Relaxed structures from a DFT study of Al on Zr's site next to Si on Hf's site in HfZrO4 (Pc)

They can include metastable forms and reference structures, such as a clean host or a free molecule. Learned potentials proposed many of the starting structures, and made any amorphous part.

A periodic cell (AlHf23O96SiZr23, charge -1), relaxed in HSE06:
144
Lattice="-5.2703 -10.0914 5.0721 -5.2277 5.0457 -10.1443 5.2845 -5.0457 -10.1443" pbc="T T T"
Zr -0.097 -1.205 -17.742
O -1.395 0.194 -16.474
O -1.503 -4.877 -16.415
O -0.698 -2.233 -15.988
Hf 0.207 -3.942 -15.206
Hf -2.395 -1.189 -15.238
Hf -2.38 -6.237 -15.126
O -3.757 -0.174 -13.984
O -3.735 -5.186 -13.92
O -0.948 -5.06 -13.881
O -1.136 0.131 -13.933
O -1.839 -2.255 -13.477
O -4.51 -7.877 -13.414
O -4.504 -2.853 -13.406
O 0.8 -2.922 -13.447
O -1.857 -7.247 -13.339
Zr 2.531 -4.02 -12.828
Zr -5.383 -6.222 -12.66
Zr -0.084 -1.246 -12.685
Zr -2.722 1.175 -12.687
Zr -2.747 -8.904 -12.644
Zr -2.713 -3.87 -12.642
Al -0.311 -6.345 -12.509
O 1.146 -5.315 -11.65
O -4.002 -0.174 -11.452
O -4.045 -10.253 -11.388
O -1.402 -9.945 -11.384
O -4.037 -5.223 -11.368
O -1.406 -4.926 -11.409
O 3.845 -4.885 -11.419
O -1.373 0.17 -11.379
O -5.957 -7.243 -10.884
O -0.707 -7.243 -10.879
O 1.924 -2.91 -10.897
O -3.315 -2.847 -10.884
O -5.942 -2.179 -10.875
O -0.705 -2.247 -10.936
O -3.336 2.225 -10.943
O -3.335 -7.901 -10.846
Hf 0.211 -3.943 -10.253
Hf 2.824 -6.226 -10.168
Hf -5.045 1.173 -10.176
Hf -2.441 -11.299 -10.127
Hf -5.069 -8.91 -10.124
Hf 0.173 -8.904 -10.132
Hf -2.443 -6.222 -10.118
Hf -5.059 -3.85 -10.119
Hf -2.414 -1.179 -10.144
O 1.44 -5.222 -8.971
O -3.781 -0.166 -8.962
O -3.797 -10.286 -8.86
O -1.18 -9.916 -8.857
O -1.173 -4.859 -8.881
O 4.087 -4.88 -8.885
O -6.438 0.209 -8.883
O -3.775 -5.204 -8.818
O -6.374 -4.873 -8.849
O -1.145 0.188 -8.8
O -4.507 2.25 -8.47
O -1.87 -12.332 -8.381
O -7.113 -7.248 -8.367
O 3.344 -7.221 -8.367
O 0.702 -2.867 -8.361
O -4.503 -2.837 -8.351
O -7.164 -2.188 -8.395
O -1.887 -2.194 -8.383
O -4.533 -7.897 -8.336
O 0.703 -7.897 -8.335
O -1.906 -7.232 -8.34
Zr -0.152 -11.263 -7.577
Zr -2.781 -8.903 -7.591
Zr 2.471 -8.9 -7.584
Zr -0.16 -6.225 -7.611
Zr 2.463 -3.862 -7.64
Zr -7.97 -3.837 -7.552
Zr -2.756 -3.806 -7.575
Zr -5.43 -1.174 -7.636
Zr -2.801 1.147 -7.555
Zr -5.365 -6.194 -7.535
Zr -0.177 -1.221 -7.539
O -4.315 0.084 -6.596
O 1.22 -5.21 -6.378
O -4.042 -10.281 -6.318
O 1.16 -10.248 -6.306
O -1.45 -9.914 -6.309
O -9.311 -5.205 -6.312
O -4.04 -5.047 -6.255
O -6.691 -4.907 -6.318
O -1.415 -4.835 -6.321
O -1.706 -0.128 -6.241
O 1.883 -2.803 -5.853
O -5.996 -2.217 -5.865
O -3.369 2.258 -5.865
O -0.719 -12.284 -5.79
O 1.875 -7.863 -5.816
O -3.372 -7.833 -5.831
O -5.967 -7.249 -5.792
O -0.737 -7.217 -5.798
O -8.587 -2.839 -5.766
O -3.264 -2.53 -5.732
O -0.764 -2.18 -5.691
Hf 0.182 -13.947 -5.055
Hf -2.474 -11.32 -5.073
Hf 0.167 -8.894 -5.052
Hf 0.197 -3.878 -5.066
Hf -5.069 -8.922 -5.049
Hf -7.701 -6.233 -5.041
Hf -2.455 -6.179 -5.037
Si -2.27 -1.322 -5.014
Hf -5.025 -3.686 -4.917
O -3.405 -0.188 -4.263
O -3.804 -10.261 -3.791
O -1.174 -9.921 -3.785
O -9.053 -5.186 -3.791
O -3.763 -5.097 -3.752
O -1.155 -4.861 -3.805
O -6.404 -4.838 -3.796
O -1.016 0.181 -3.764
O -1.918 -2.112 -3.462
O -1.919 -12.282 -3.274
O -4.509 -7.857 -3.311
O -7.163 -7.224 -3.276
O -1.916 -7.229 -3.286
O 0.752 -2.857 -3.309
O -4.573 -2.7 -3.154
Zr -2.791 -8.903 -2.524
Zr -5.414 -6.221 -2.53
Zr -0.152 -6.228 -2.538
Zr -2.784 -3.724 -2.497
Zr -0.088 -1.175 -2.541
O -1.427 -4.86 -1.28
O -4.13 -10.214 -1.241
O -1.447 -9.909 -1.236
O -4.069 -5.211 -1.242
O -0.785 -2.25 -0.853
O -6.009 -7.324 -0.789
O -3.342 -7.861 -0.745
O -3.348 -2.873 -0.676
Hf -2.44 -11.277 0.028
Hf -2.472 -6.182 -0.012
Hf -5.041 -8.865 0.083
O -3.732 -10.24 1.299
O -3.834 -5.213 1.286
O -4.511 -7.867 1.82

A periodic cell (AlHf23O96SiZr23, charge -1), relaxed in DD-r2SCAN (20.5% exact exchange):
144
Lattice="-5.2573 -10.0683 5.0593 -5.2122 5.0342 -10.1186 5.2723 -5.0342 -10.1186" pbc="T T T"
Zr -0.091 -1.206 -17.692
O -1.487 -4.867 -16.367
O -1.379 0.192 -16.426
O -0.691 -2.231 -15.933
Hf 0.211 -3.94 -15.162
Hf -2.387 -1.189 -15.196
Hf -2.372 -6.224 -15.085
O -3.73 -5.187 -13.883
O -3.753 -0.187 -13.945
O -1.138 0.134 -13.895
O -0.95 -5.044 -13.839
O -4.502 -7.874 -13.366
O -4.495 -2.863 -13.358
O 0.795 -2.929 -13.4
O -1.838 -2.244 -13.431
O -1.855 -7.221 -13.289
Zr 2.529 -4.015 -12.787
Zr -2.711 1.167 -12.651
Zr -2.735 -8.888 -12.608
Zr -5.364 -6.211 -12.625
Zr -2.698 -3.871 -12.608
Zr -0.08 -1.246 -12.648
Al -0.307 -6.336 -12.469
O 1.153 -5.316 -11.614
O -4.023 -10.236 -11.353
O -1.39 -4.922 -11.376
O 3.845 -4.876 -11.379
O -3.981 -0.182 -11.416
O -1.387 -9.923 -11.349
O -4.014 -5.22 -11.335
O -1.359 0.167 -11.344
O 1.926 -2.913 -10.854
O -0.698 -2.245 -10.894
O -3.323 2.215 -10.903
O -3.32 -7.891 -10.802
O -5.936 -7.228 -10.841
O -0.699 -7.229 -10.84
O -3.299 -2.85 -10.842
O -5.92 -2.176 -10.833
Hf 0.211 -3.941 -10.222
Hf -2.433 -11.274 -10.098
Hf -5.053 -8.896 -10.095
Hf 0.176 -8.891 -10.102
Hf -2.434 -6.212 -10.089
Hf 2.816 -6.214 -10.139
Hf -5.042 -3.849 -10.091
Hf -2.406 -1.18 -10.114
Hf -5.029 1.164 -10.145
O 1.43 -5.223 -8.944
O 4.071 -4.867 -8.858
O -1.175 -4.845 -8.857
O -3.775 -0.178 -8.933
O -6.423 0.212 -8.858
O -3.792 -10.273 -8.835
O -1.18 -9.892 -8.832
O -3.77 -5.205 -8.796
O -6.362 -4.859 -8.823
O -1.145 0.19 -8.773
O -7.149 -2.177 -8.362
O -1.885 -2.184 -8.351
O -4.496 2.232 -8.438
O -1.87 -12.298 -8.346
O -4.526 -7.894 -8.302
O 0.697 -7.894 -8.301
O -7.098 -7.225 -8.332
O -1.905 -7.21 -8.306
O 3.332 -7.199 -8.333
O 0.696 -2.876 -8.329
O -4.494 -2.844 -8.32
Zr -0.147 -11.242 -7.554
Zr -2.769 -8.889 -7.568
Zr 2.469 -8.886 -7.561
Zr -0.155 -6.213 -7.588
Zr 2.463 -3.86 -7.616
Zr -2.745 -3.804 -7.555
Zr -5.409 -1.174 -7.614
Zr -5.347 -6.185 -7.513
Zr -7.945 -3.832 -7.53
Zr -0.172 -1.223 -7.516
Zr -2.788 1.141 -7.529
O -4.293 0.075 -6.569
O 1.228 -5.207 -6.356
O -4.021 -10.265 -6.296
O 1.169 -10.235 -6.283
O -1.435 -9.892 -6.287
O -9.275 -5.2 -6.29
O -6.658 -4.89 -6.292
O -1.402 -4.826 -6.301
O -4.019 -5.044 -6.234
O -1.689 -0.126 -6.207
O -0.713 -12.258 -5.76
O 1.874 -7.854 -5.786
O -3.359 -7.822 -5.802
O -5.948 -7.234 -5.762
O -0.73 -7.202 -5.766
O 1.881 -2.804 -5.824
O -5.979 -2.213 -5.839
O -3.359 2.248 -5.835
O -8.561 -2.84 -5.735
O -3.255 -2.528 -5.711
O -0.762 -2.18 -5.664
Hf -2.466 -11.296 -5.055
Hf 0.182 -13.924 -5.038
Hf -5.054 -8.908 -5.032
Hf 0.168 -8.881 -5.036
Hf -7.679 -6.219 -5.024
Hf -2.448 -6.167 -5.021
Hf 0.197 -3.875 -5.05
Si -2.269 -1.326 -4.996
Hf -5.015 -3.687 -4.907
O -3.396 -0.196 -4.249
O -3.8 -10.251 -3.777
O -1.178 -9.897 -3.774
O -9.035 -5.186 -3.779
O -6.394 -4.822 -3.782
O -1.161 -4.844 -3.792
O -3.761 -5.096 -3.74
O -1.012 0.189 -3.74
O -1.914 -2.102 -3.446
O -1.919 -12.249 -3.252
O -4.502 -7.853 -3.292
O -7.149 -7.202 -3.257
O -1.916 -7.207 -3.265
O 0.746 -2.866 -3.289
O -4.566 -2.699 -3.14
Zr -2.782 -8.888 -2.514
Zr -5.395 -6.209 -2.521
Zr -0.149 -6.217 -2.529
Zr -2.774 -3.722 -2.488
Zr -0.085 -1.177 -2.529
O -1.416 -4.852 -1.272
O -4.109 -10.201 -1.231
O -1.434 -9.887 -1.228
O -4.05 -5.205 -1.235
O -5.993 -7.312 -0.776
O -0.782 -2.249 -0.838
O -3.331 -7.851 -0.73
O -3.336 -2.875 -0.661
Hf -2.434 -11.252 0.031
Hf -2.465 -6.172 -0.008
Hf -5.032 -8.856 0.084
O -3.728 -10.228 1.298
O -3.829 -5.212 1.284
O -4.502 -7.862 1.824
